Calculated properties

## α-cristobalite SiO2(101) surface with 4.9 single silanol groups per nm², Fe atom (in FeHO; bonded to O, and to 2 O of the surface) of the adsorbed product of the step O-Fe(C5H5)* + H2O → O-Fe(OH)* + CpH (earlier: FeCp2 binds at O-H and loses Cp as CpH), surface coverage 0.61 nm⁻²
PBEsol ΔSCF on r2SCAN+rVV10 geometries results
remark: not checked against measurements; the product may have lower forms; less sure, as electrons probably drifted into a level that the hole pulls down; about the mean of a spin-split line; functionals disagree widely; less sure for a transition metal in a compound
core-level Fe 2p3/2 binding-energy shift (relative to Fe bonded to 10 C in gaseous FeCp2): 1.97 eV